Simulation summary

Within HSE06@PBE, a neutral S monovacancy (V_S) (site 5 of 6) in WMo₂S₆ (Cm) (27-site supercell) (remark: doubtful) is found to have a calculated widest gap near the Fermi level of 0.748 eV.
HfTi₂C₃ (P-3m1) was studied in r²SCAN, where its lattice constant a equals 3.145 Å and its lattice constant c equals 7.671 Å.
δ-WN(11-20) surface (thickness t = 11.5 Å) was studied in GGA-PBE, where its mean distance to the nearest neighbour equals 2.151 Å, its distance between the film's outermost nuclei equals 9.907 Å and its shortest distance between two atoms equals 2.101 Å.
Within LDA, ordered As₂S₁.₅Se₁.₅ (Cm) is found to have a hole mass (harmonic mean over directions) of 0.349 m_e.